Calculated properties

a CuInP2S6-type monolayer of CuInP2S6, in a form with the mobile ion in the middle plane, moved towards the phosphorus, on the polar form's lattice / r2SCAN+rVV10 (remark: not checked against measurements) / energy relative to the polar form: 252.57 meV per 10-atom cell
a CuInP2S6-type monolayer of CuInP2Se6, in a form with no polar shift, on the polar form's lattice / r2SCAN+rVV10 (remark: not checked against measurements) / energy relative to the polar form: 115.21 meV per 10-atom cell